First-principles data

interstitial H near the interface of SiO2 on Si(111), 0.1 Å into the amorphous SiO2 from interface 1, bonded to 2 Si at charge +1, bonded to 1 Si at charge -1
functional: r²SCAN
remark: one site in one model; a metastable level in HSE06; the same calculation in HSE06 missed its lab check
transition level above valence band of Si (+1/0): 0.42 eV

V_Si near the interface of HfO₂-capped SiO₂ on Si(001), Si region, 4.4 Å from its upper (001) boundary with SiO₂ (interface no. 1), 4 Si in the site's first coordination shell
functional: HSE
remark: one site in one model; the defect moves or rebonds away from this site; a nearby site is lower; a lower state of another sort isn't counted; not converged with the cell's size; a broken-symmetry spin state; this method missed its lab check
transition level above valence band of Si (+2/0): 0.15 eV
transition level below conduction band of Si (+2/0): 0.98 eV
transition level above valence band of amorphous SiO2 (+2/0): 4.12 eV
transition level below conduction band of amorphous SiO2 (+2/0): 3.36 eV
transition level above valence band of amorphous HfO2 (+2/0): 3.36 eV
transition level below conduction band of amorphous HfO2 (+2/0): 2.20 eV

nitrogen vacancy with added hydrogen near the interface between Si₃N₄ and (001) silicon, z = 2.1 Å into amorphous Si₃N₄, with z = 0 at interface 1
functional: HISS
remark: one site in one model; a metastable level in HSE06; the passivant doesn't stay bonded at the defect; the defect moves or rebonds away from this site; the same calculation in HSE06 missed its lab check
transition level above valence band of Si (+2/+1): 1.32 eV

an O vacancy near the interface of Si4O5N2 on Si(001), 4.7 Å into the amorphous Si4O5N2 from interface 1
functional: HSE
remark: one site in one model; the defect moves or rebonds away from this site; its rebonding leaves an atom further out short of a bond; this method missed its lab check
transition level above valence band of Si (+1/0): 0.42 eV